DFT (r2SCAN) run on TiHfCN (Pmm2), neutral Ti-on-Hf antisite defect (Ti(Hf)) (next to 2 C and 4 N), 32 atoms per supercell finished: average nearest-neighbor outward relaxation at the defect site = -0.033 angstrom, maximum change in position of a host atom = 0.043 angstrom
DFT (r2SCAN) run on FePt3Ni8 (P2/m), neutral Fe-on-Pt antisite (next to 2 Fe and 10 Ni), 24-atom cell finished: average nearest-neighbor outward relaxation at the defect site = -0.041 angstrom, maximum change in position of a host atom = 0.075 angstrom
hybrid DFT (HSE06) run on Ag3MnP2O8 (P-1), neutral vacancy on the P sublattice (V(P)), 42 atoms per supercell (remark: doubtful) finished: average nearest-neighbor outward relaxation at the defect site = 0.375 angstrom, maximum change in position of a host atom = 1.530 angstrom
DFT (PBEsol) run on Fe12CoGe3 (Pm-3m), neutral Co-on-Ge antisite defect (Co(Ge)), 32 atoms per supercell finished: average nearest-neighbor outward relaxation at the defect site = -0.031 angstrom, maximum change in position of a host atom = 0.056 angstrom
DFT (r2SCAN) run on AuCu4Si (C2/m), neutral vacancy on the Si sublattice (V(Si)), 24 atoms per supercell finished: average nearest-neighbor outward relaxation at the defect site = -0.040 angstrom, maximum change in position of a host atom = 0.156 angstrom
DFT (r2SCAN) run on GaBP2 (P3m1), neutral B-on-Ga antisite (site 1 of 2), 32-atom cell finished: average nearest-neighbor outward relaxation at the defect site = -0.225 angstrom, maximum change in position of a host atom = 0.231 angstrom
DFT (r2SCAN) run on Ti3InO (Cmcm), neutral Ti vacancy (14-fold site), 30-atom cell finished: average nearest-neighbor outward relaxation at the defect site = 0.018 angstrom, maximum change in position of a host atom = 0.129 angstrom
r2SCAN+D3(BJ) run on titanium ditelluride (R-3m), neutral vacancy on the Ti sublattice (V(Ti)), 36 atoms per supercell finished: average nearest-neighbor outward relaxation at the defect site = -0.014 angstrom, maximum change in position of a host atom = 0.126 angstrom
DFT (r2SCAN) run on Y5Ni2Sn (Fmmm), neutral Sn-on-Ni antisite, 32-atom cell finished: average nearest-neighbor outward relaxation at the defect site = 0.131 angstrom, maximum change in position of a host atom = 0.233 angstrom
DFT (r2SCAN) run on ZrCuAl2 (C2/m), neutral vacancy on the Zr sublattice (V(Zr)) (20-fold site), 36 atoms per supercell finished: average nearest-neighbor outward relaxation at the defect site = -0.007 angstrom, maximum change in position of a host atom = 0.107 angstrom
DFT (PBEsol) run on UCu2Si2 (P4/nmm), neutral vacancy on the Cu sublattice (V(Cu)) (4-fold site), 30 atoms per supercell finished: average nearest-neighbor outward relaxation at the defect site = -0.144 angstrom, maximum change in position of a host atom = 0.144 angstrom
DFT (PBEsol) run on Ac2SH4 (R-3m), neutral H vacancy (11-fold site), 49-atom cell finished: average nearest-neighbor outward relaxation at the defect site = -0.010 angstrom, maximum change in position of a host atom = 0.074 angstrom
DFT (r2SCAN) run on InAl5N5P (P3m1), neutral P-on-Al antisite (site 5 of 5), 48-atom cell finished: average nearest-neighbor outward relaxation at the defect site = -0.190 angstrom, maximum change in position of a host atom = 0.455 angstrom
DFT (PBEsol) run on EuCl2 (Pnma), neutral Eu vacancy, 24-atom cell finished: average nearest-neighbor outward relaxation at the defect site = 0.137 angstrom, maximum change in position of a host atom = 0.316 angstrom
DFT (r2SCAN) run on LaFeCoB2 (I-4m2), neutral La-on-Fe antisite defect (La(Fe)), 25 atoms per supercell finished: average nearest-neighbor outward relaxation at the defect site = 0.464 angstrom, maximum change in position of a host atom = 0.482 angstrom
DFT (r2SCAN) run on ScIn2S4 (Imma), neutral vacancy on the Sc sublattice (V(Sc)), 28 atoms per supercell finished: average nearest-neighbor outward relaxation at the defect site = 0.029 angstrom, maximum change in position of a host atom = 0.214 angstrom
DFT (r2SCAN) run on YZr2Cu9 (R-3m), neutral Y-on-Zr antisite defect (Y(Zr)), 36 atoms per supercell finished: average nearest-neighbor outward relaxation at the defect site = 0.034 angstrom, maximum change in position of a host atom = 0.197 angstrom
r2SCAN+D3(BJ) run on In8Te3Se3S2 (Pm), neutral S-on-In antisite defect (S(In)) (site 8 of 8), 32 atoms per supercell finished: average nearest-neighbor outward relaxation at the defect site = -0.030 angstrom, maximum change in position of a host atom = 0.669 angstrom
DFT (r2SCAN) run on ZnIn2 (Fm-3m), neutral Zn-on-In antisite defect (Zn(In)), 24 atoms per supercell finished: average nearest-neighbor outward relaxation at the defect site = -0.092 angstrom, maximum change in position of a host atom = 0.092 angstrom
DFT (r2SCAN) run on Hf2Pt2InBi (I-42d), neutral Hf vacancy, 24-atom cell finished: average nearest-neighbor outward relaxation at the defect site = -0.014 angstrom, maximum change in position of a host atom = 0.277 angstrom
DFT (r2SCAN) run on Zr2Ta3C5 (I4/mmm), neutral vacancy on the C sublattice (V(C)) (next to 6 Ta), 50 atoms per supercell finished: average nearest-neighbor outward relaxation at the defect site = 0.123 angstrom, maximum change in position of a host atom = 0.157 angstrom
DFT (r2SCAN) run on In3GaPAs3 (P1), neutral vacancy on the In sublattice (V(In)) (next to 2 As and 2 P), 32 atoms per supercell finished: average nearest-neighbor outward relaxation at the defect site = -0.208 angstrom, maximum change in position of a host atom = 0.445 angstrom
DFT (PBEsol) run on Ba4SrB3N6 (Im-3m), neutral N vacancy, 28-atom cell finished: average nearest-neighbor outward relaxation at the defect site = 0.114 angstrom, maximum change in position of a host atom = 0.136 angstrom
r2SCAN+D3(BJ) run on MgB2F8 (C2/m), neutral vacancy on the F sublattice (V(F)) (site 1 of 3), 33 atoms per supercell finished: average nearest-neighbor outward relaxation at the defect site = -0.332 angstrom, maximum change in position of a host atom = 0.347 angstrom
DFT (r2SCAN) run on Ca4Au5Si3 (Cm), neutral Ca vacancy (next to 6 Au, 4 Ca and 6 Si), 36-atom cell finished: average nearest-neighbor outward relaxation at the defect site = -0.030 angstrom, maximum change in position of a host atom = 0.126 angstrom
DFT (r2SCAN) run on Fe2Co (I4/mmm), neutral vacancy on the Fe sublattice (V(Fe)), 27 atoms per supercell finished: average nearest-neighbor outward relaxation at the defect site = -0.031 angstrom, maximum change in position of a host atom = 0.060 angstrom
DFT (r2SCAN) run on Mg2ZrPt3 (P-3m1), neutral Mg vacancy (site 1 of 3), 36-atom cell finished: average nearest-neighbor outward relaxation at the defect site = -0.170 angstrom, maximum change in position of a host atom = 0.245 angstrom
DFT (r2SCAN) run on TaNbMoMn (F-43m), neutral vacancy on the Mn sublattice (V(Mn)), 32 atoms per supercell finished: average nearest-neighbor outward relaxation at the defect site = -0.002 angstrom, maximum change in position of a host atom = 0.011 angstrom
DFT (r2SCAN) run on ordered W1.5Mo0.5C (P2/m), neutral vacancy on the W sublattice (V(W)) (site 1 of 3), 36 atoms per supercell finished: average nearest-neighbor outward relaxation at the defect site = -0.035 angstrom, maximum change in position of a host atom = 0.146 angstrom
DFT (r2SCAN) run on TiPd2Zn3 (P4mm), neutral Zn-on-Pd antisite defect (Zn(Pd)) (next to 4 Pd, 4 Ti and 6 Zn), 24 atoms per supercell finished: average nearest-neighbor outward relaxation at the defect site = 0.001 angstrom, maximum change in position of a host atom = 0.060 angstrom
DFT (r2SCAN) run on Sc2Ga3Al3N8 (Pm), neutral Al-on-Ga antisite (site 1 of 3), 32-atom cell finished: average nearest-neighbor outward relaxation at the defect site = -0.051 angstrom, maximum change in position of a host atom = 0.054 angstrom
DFT (r2SCAN) run on MgAuSe2O6 (P-1), neutral vacancy on the O sublattice (V(O)) (2-fold site), 30 atoms per supercell finished: average nearest-neighbor outward relaxation at the defect site = -0.341 angstrom, maximum change in position of a host atom = 0.599 angstrom